a monoclinic sodium metathioantimonite(001) slab (d_slab = 14.2 Å) was studied in HSE06, where its ionization potential (IP) equals 5.10 eV.
a rhombohedral barium bismuth oxide(112̄0) slab (R3̄) (d_slab = 6.2 Å) was studied in vdW-DF2, where its ionization potential (IP) equals 5.74 eV.
Within HSE06, a neutral S vacancy (next to 1 Bi and 2 Sb) in a sheet of Bi2Sb2S3Te3 (20-atom cell) is found to have an ionization potential (IP) of 4.97 eV.
Within PBEsol, an orthorhombic ordered Mg₀.₅Cd₀.₅Te(110) slab (Pmc2₁) (d_slab = 11.9 Å) is found to have an ionization potential (IP) of 5.58 eV.